PtCu₃Sn₄ (P2/m, #10) was studied in PBEsol, where its formation energy from the elements equals -0.21 eV atom⁻¹.
Sn2GeSiO8 (C2) (+3% uniaxial strain along [100], other dimensions held) was studied in HSE06@PBE, where its calculated VBM–CBM gap equals 4.46 eV.
TiSSe (P-3m1) was studied in PBEsol, where its electronic DOS in a window of about ±0.4 eV centered on the Fermi energy equals 0.413 states/eV per atom.
Mn₂SSe (C2/m, #12) (+0.8% [001] uniaxial strain) was studied in HSE06, where its total magnetic moment per atom equals 0.00 μB/atom.
Within PBE, SrSi₂ (P4₃32, #212) is found to have a polycrystalline shear modulus in the Voigt-Reuss-Hill approximation of 29.77 GPa, a polycrystalline Young's modulus (Hill) of 76.23 GPa, an elastic stiffness c11 of 80.33 GPa, an elastic stiffness c12 of 46.66 GPa, an elastic stiffness c44 of 43.59 GPa and a Poisson's ratio from the Hill-averaged bulk and shear moduli of 0.281.
LiSb₂NbO₆ (P4mm, #99) was studied in PBE+D3(BJ) (remark: doubtful), where its mean clamped-ion dielectric constant equals 6.410 and its static refractive index n(0) averaged over directions equals 2.532.
Bi₃SbSTe₅ (P1, #1) was studied in r2SCAN+D3(BJ), where its first-shell S bond distance (max.) equals 2.852 Å.
A sheet of Zr4S5Se3 was studied in LDA, where its electron affinity χ equals 5.52 eV.
Within LDA, SnF4 (I4/mmm) (-0.8% biaxial strain in the (001) plane) is found to have an electron effective mass m* of 0.54 m₀.
Within PBEsol, Zn₃P₂ (Pn-3m, #224) (under an applied pressure of 1.5 GPa) (remark: doubtful) is found to have an electronic DOS in a window of about ±0.2 eV centered on the Fermi energy of 0.128 states/eV per atom.
Within PBEsol, FeTaO2Se2 (P2/m) (-1.5% uniaxial strain along [001]) is found to have an electronic DOS in a window of about ±0.4 eV centered on the Fermi energy of 0.523 states/eV per atom, a max. atomic spin moment ms of 3.071 Bohr magnetons, a strain energy per atom of 1.068 meV per atom and a uniaxial normal stress (compression negative) of -1.365 GPa.
Al₂Rh (P4/mmm, #123) was studied in PBEsol, where its cell volume per atom equals 16.6 Å³/atom.